* gas-phase dissociative ionization e⁻ + CrCpF → CrCp + F⁺ + 2 e⁻: r²SCAN-D4//ωB97X-D3(BJ) (remark: not checked against measurements) thermodynamic threshold (T = 0 K) 23.25 eV
* nitrogen vacancy with added fluorine near the interface of pseudomorphic Al₀.₂₅Ga₀.₇₅N on GaN(0001), 1.6 Å into the Al0.25Ga0.75N from interface 2, the N face, (000-1), of GaN against Al0.25Ga0.75N: DFT-HSE06 (remark: one site in one model) spin-only total magnetic moment of the supercell, charge state +1 1 μB, F–Al bond length, the shortest bond of the F atom, in charge state +1 1.788 angstrom, IAO partial charge on F (charge state +1) -0.46 e, maximum on-site spin moment from Hirshfeld partitioning, on Ga, charge state +1 0.27 μB
* gaseous La(NH2)(NEtMe)2, name: amidobis(ethylmethylamido)lanthanum: ωB97M-V//ωB97X-D3(BJ) (remark: not checked against measurements) vertical ionisation energy (VIE) 7.17 eV, adiabatic ionisation energy 6.48 eV, VEA 0.05 eV, adiabatic electron affinity Eea 0.22 eV, vertical photodetachment energy of the anion 0.36 eV
* aqueous reaction H3PO4 + Zn(OH)(SH)(H2O)2 → Zn(OH)(OP(O)(OH)2)(H2O)2 + H2S, undissociated solutes at 1 mol L⁻¹ in pure water, no explicit solvent molecules: DLPNO-CCSD(T)/CBS//B3LYP-D4 plus ωB97M-V/SMD solvation (remark: checked against only a few measurements) Gibbs free energy of reaction at 25 °C -22.3 kJ mol⁻¹
* gaseous InMe(iPr), name: isopropyl(methyl)indium: G0W0@ωB97X-D3(BJ)//ωB97X-D3(BJ) (remark: not checked against measurements) electron binding energy of occupied level 1, numbered downward from the highest with degenerate levels taken together 6.8 eV, electron binding energy of occupied level 2, numbered downward from the highest with degenerate levels taken together 8.3 eV, electron binding energy of occupied level 3, numbered downward from the highest with degenerate levels taken together 8.9 eV, electron binding energy of occupied level 4, numbered downward from the highest with degenerate levels taken together 11.5 eV, electron binding energy of occupied level 5, numbered downward from the highest with degenerate levels taken together 12.0 eV, electron binding energy of occupied level 6, numbered downward from the highest with degenerate levels taken together 12.1 eV
* reaction Ti(CH3)2Cp2* → Ti(CH2)(CH3)Cp2* + H* on Si-terminated C54-TiSi2(111) precovered with 17.6 Ti per nm², lateral cell area: 1.82 nm²: rev-vdW-DF2 (remark: the program warned about an electronic state) dTS(C-H), breaking bond 1.53 angstrom, magnitude of the imaginary vibrational wavenumber at the saddle point, slab kept rigid 1062 cm^-1, net atomic Bader charges summed over the adsorbate in the transition state -3.03 e, zero-point energy correction to the forward activation energy -0.11 eV
* the reaction Ir(CH2CHCH2)3* → Ir(CH2CHCH2)2* + CH2CHCH2* on Ir(211) precovered with 7.7 NH per nm², 1.82 nm² cell: harmonic transition-state theory on rev-vdW-DF2 (remark: this method missed its lab check on clean surfaces' barriers; may be too fast, as any rise to the separated fragments isn't counted) lg(k_fwd/s⁻¹) at 200 °C 7.3, lg(k_fwd/s⁻¹) at 300 °C 8.3, lg(k_fwd/s⁻¹) at 400 °C 9.0, log10 of the unblocked reaction probability per gas-surface encounter at 300 °C (no blocking by the layer) 0.0
* monoclinic hafnium oxide (space group P2₁/c), Zr_{Hf}–N_{O} center, 0 charge state, spin-1/2, at the O site with 3 Hf neighbors at an average distance of 2.08 Å, near-C1 symmetry: PBEsol on HSE06 geometries (remark: this charge is never the stable one) total spin population on the Hf atoms 0.01 electrons, total spin population on the N atoms 0.75 electrons, total spin population on the O atoms 0.24 electrons, total spin population on the Zr atoms -0.01 electrons
* AlN(0001)-(2×2):H with N adatoms, reaction CH3(g) + H* → CH4(g) (abstraction by a radical) at a surface N adatom, lateral cell area of 1.00 nm²: r²SCAN+rVV10 (remark: this method missed its lab check on barriers; a higher saddle may lie on the way; an electron probably moves on adsorption; the barrier may be largely the molecule's release from another site; the surface has already gained unpaired spins) activation energy from the adsorbed state 1.16 eV
* amorphous multicomponent oxide with In, Ga and Zn cations in a mole ratio of 4:1:1, H atom (neighbours Zn at 1.68 Å (which has 3 O), In at 1.87 Å (4 O); nearest O at 2.56 and 2.61 Å) at an O vacancy holding one H (charge -1; as H on metal; the missing O was bonded to 2 In, 1 Ga and 1 Zn; nearest metals In at 1.7 Å, Ga at 1.8 Å, Zn at 2.3 Å, In at 2.5 Å and Zn at 3.8 Å): DFT-r2SCAN (remark: such values missed their lab check, which had only other elements; a learned potential made the glass; metals trap two of the electrons, and in HSE06 such forms are almost never as stable as charge +1) quadrupolar coupling C_Q(²H) 0.084 MHz, EFG asymmetry parameter η 0.05
* uncovered (0001) face of ruthenium, band of the C-H stretch of CH2 bonded to C and two Ru (the higher in wavenumber of 2 such; 2 modes per cell) at the reacting site after the step Et* → CH2=CH2* + H* (earlier: Et is adsorbed alone), A_cell = 1.0 nm²: DFT-PBEsol (remark: the product may have lower forms) ⟨d⟩ of the stretching bonds 1.099 angstrom
* TaN (tantalum nitride) (space group P6̄2m), decohesion between adjacent (112̄0) planes, ε phase, cleaved between planes 1.58 Å apart, N-terminated on one face and Ta-terminated on the other: DFT-r2SCAN (remark: r2SCAN probably overstates the clean faces' magnetism) cohesive stress at a rigid separation of 1.05 Å 34.7 GPa, cohesive stress at a rigid separation of 1.4 Å 18.4 GPa, cohesive stress at a rigid separation of 1.9 Å 5.95 GPa, cohesive stress at a rigid separation of 2.6 Å 1.95 GPa, cohesive stress at a rigid separation of 3.6 Å 0.58 GPa
* BeO (beryllium oxide) (space group P6₃mc), wurtzite, uniaxial tension along [0001], all other stress components relaxed: DFT-r2SCAN lowest phonon frequency at 8.8% tensile strain (small-supercell wavevectors, translational modes excluded, negative if imaginary) 6.40 THz
* O interstitial near the amorphous La₂O₃/amorphous SiO₂ interface, 3.3 Å from interface 1 in a-La₂O₃, coordinated by 3 La and 1 O in the 0 charge state and by 4 La in the -2 charge state: DFT-HSE06 (remark: one site in one model; a metastable level; the defect moves or rebonds away from this site; not converged with the cell's size; this method missed its lab check) -1/-2 trap level above the valence band edge of amorphous La₂O₃ 1.20 eV, depth of the (-1/-2) defect level below the conduction band edge of amorphous La₂O₃ 3.53 eV, -1/-2 trap level above the valence band edge of amorphous SiO₂ 3.31 eV, depth of the (-1/-2) defect level below the conduction band edge of amorphous SiO₂ 4.16 eV
* near-interface O interstitial at Al₂SiO₅ on GaN(0001), 1.3 Å into the GaN from interface 2, the N face, (000-1), of GaN against Al2SiO5, bonded to 4 Ga at charge +2, bonded to 3 Ga at charge -2: DFT-HSE06 (remark: one site in one model; a metastable level; includes a wider rearrangement of the stack; the defect moves or rebonds away from this site; its depth differs with its charge; this method missed its lab check) ε(+2/+1) − E_VBM, GaN 1.64 eV, Ec − E(+2/+1), GaN 1.57 eV, +2/+1 trap level above the valence band edge of amorphous Al₂SiO₅ 2.59 eV, depth of the (+2/+1) defect level below the conduction band edge of amorphous Al₂SiO₅ 3.12 eV
* Al3Sc (space group Pm-3m), randomly placed Ge atoms on Al sites, 12.0 per 100 lattice sites, or 16% of the Al sites, atoms at rest, averaged over directions: r²SCAN + Kubo-Greenwood on PBEsol geometries ρ0 24.3 μΩ cm, specific residual resistivity of the defects ρ0/c 2.0 μΩ cm per % of sites